TaNbSe5 in I4mm was studied in DFT (PBEsol), where its ΔEf equals -0.22 eV/atom.

CoMn2SnO6 in R3 was studied in DFT (PBE), where its ΔEf equals -1.34 eV/atom.

Within DFT (LDA), BaPb2Bi2 in P-3m1 is found to have a ΔEf of -0.34 eV/atom.

ordered Nb2Sb0.5As0.5Bi in Pc was studied in DFT (PBE) (remark: doubtful: it includes the strain energy of another functional's geometry), where its ΔEf equals -0.03 eV/atom.

Within DFT (PBEsol), Y3Sc4GaN8 in Pmmm is found to have a ΔEf of -1.64 eV/atom.

chalcopyrite CuBS2 was studied in DFT (PBE), where its ΔEf equals -0.35 eV/atom.

Within DFT (PBE), K3BrI2 in P-3m1 is found to have a ΔEf of -1.68 eV/atom.

AgAsSe2 in R-3m was studied in PET-OMat-S (machine-learned potential), where its ΔEf equals -0.07 eV/atom. In experiments on AgAsSe2 (phase not stated), the formation enthalpy is -54.4 kJ/mol (298 K, EMF).